* rhombohedral La2BiAlO6 (lanthanum bismuth aluminum oxide) (R-3): PBE mean atomic volume 14.1 Å^3/atom